Simulation summary

ωB97M-V//ωB97X-D3(BJ) gives gaseous SiF(OiPr) (name: fluoro(isopropoxo)silicon) (remark: not checked against measurements) an adiabatic ionization energy of 9.26 eV.

ωB97M-V//ωB97X-D3(BJ) gives gaseous TiCl3(OSiH3) (name: trichloro(siloxo)titanium) (remark: not checked against measurements; the ion is at best metastable) an adiabatic ionization energy of 10.83 eV.

ωB97M-V//ωB97X-D3(BJ) predicts that gaseous Se(NH2)(OiPr) (name: amido(isopropoxo)selenium) (remark: not checked against measurements; the ion is at best metastable) has an adiabatic ionization energy of 7.94 eV.

r²SCAN-D4//ωB97X-D3(BJ) predicts that gaseous ZrF(OH) (name: fluoro(hydroxo)zirconium) (remark: not checked against measurements; a ground state's spin is unsure) has an adiabatic ionization energy of 6.65 eV, a vertical electron affinity of 0.60 eV and an adiabatic electron affinity of 0.65 eV.

r²SCAN-D4//ωB97X-D3(BJ) predicts that gaseous SiH4 (name: silane) (remark: not checked against measurements) has an adiabatic ionization energy (the cation is rearranged) of 10.77 eV.

CCSD(T)//ωB97X-D3(BJ) gives gaseous Ga(NHMe) (name: (methylamido)gallium) (remark: not checked against measurements) an adiabatic ionization energy of 7.95 eV.

CCSD(T)//ωB97X-D3(BJ) predicts that gaseous WSCl (name: chlorosulfidotungsten) (remark: not checked against measurements) has an adiabatic ionization energy of 8.26 eV and a vertical electron affinity of 1.98 eV.

r²SCAN-D4//ωB97X-D3(BJ) predicts that gaseous IMe (name: 1,3-dimethylimidazol-2-ylidene) has an adiabatic ionization energy of 7.52 eV.